Computed values

| crystal | system | functional | remark | result |
|---|---|---|---|---|
| bare titanium (0001) facet | etch step XeF2(g) → F (on 3 Ti) + XeF (on 3 Ti) (XeF2 breaking its Xe-F bond), 1.19 nm² slab cell | r2SCAN+rVV10 | not checked against measurements; r2SCAN+rVV10's magnetism here may be an artefact | reaction energy referenced to the separated reactants -5.60 eV |
| cyclic adsorbate cyclo[CH2CH2CH2CH2CH2CH2] on a Mo(111) slab | - | rev-vdW-DF2 | - | intra-adsorbate C–C bond length 1.53 Å |
| Si-rich hydrogenated amorphous silicon nitride (a-SiN:H, 13 at.% H, Si52N56H16 supercell) | reaction Si-N + NH3 → Si-NH2 + H-N of one molecule with one Si-N bond, one representative bond, d(Si–N) = 1.75 Å, forming ∠Si–N–Si = 118° and 127°, attacked Si bound to 4 N, leaving N to 3 Si | rev-vdW-DF2 on r2SCAN+rVV10 geometries | barely checked against measurements; the glass is a bond-switching model; probably about 0.2 eV too low, to judge by coupled cluster on molecules; the attacked bond doesn't fully break; a higher saddle may lie on the way | energy of the transition state with respect to the separated reactants (free molecule and glass) 2.53 eV; ΔE‡ relative to the molecule's lowest minimum beside the bond 3.08 eV |
| otherwise H-terminated Si(001)-(2×1) | reaction Cl* + H* → HCl(g) (recombinative desorption) at facing atoms of two dimer rows (Si-Cl and Si-H), in-plane supercell area 2.36 nm² | RPBE//r2SCAN+rVV10 | not checked against measurements | reaction energy with products at infinite separation 2.80 eV |